Calculated properties

HSE06 on r²SCAN+rVV10 geometries gives a free-standing (100) film of 8 cation layers cut from tetragonal (P42/nmc) ZrO2 (indexed on a 3.6 × 3.6 × 5.2 Å cell, with 1 × (3 O replaced by 2 N) on each face per 37 Å² cell) (remark: not checked against measurements; it may have no barrier to the lower form; only metastable) a surface energy (mean of both faces, relative to the crystal and free NH3 and H2O at 0 K) of 3.12 J/m², an energy relative to the bulk monoclinic (P21/c) phase and free NH3 and H2O at 0 K of 1006.9 meV per cation and a magnitude of the difference between its faces' vacuum levels of 0.00 eV.

r²SCAN on r²SCAN+rVV10 geometries gives a free-standing (110) film of 6 cation layers cut from polar orthorhombic (Pca21) HfO2 (polar axis c, bare) (remark: not checked against measurements) a surface energy (mean of both faces) of 1.81 J/m², an energy relative to the bulk monoclinic (P21/c) phase of 747.0 meV per cation, an energy of the crystal that it was cut from relative to the bulk monoclinic (P21/c) phase of 61.7 meV per cation and a magnitude of the difference between its faces' vacuum levels of 0.00 eV.

one-shot HSE06 on r²SCAN+rVV10 orbitals and geometries gives a substrate-free Hf0.5Zr0.5O2 film 7 cation layers thick, cut parallel to the (-101) plane of the monoclinic P21/c crystal (Hf planes alternating with Zr planes, no capping or adsorbates) (remark: not checked against measurements) a surface energy (mean of both faces) of 1.42 J/m² and an energy relative to the bulk monoclinic (P21/c) phase of 443.9 meV per cation.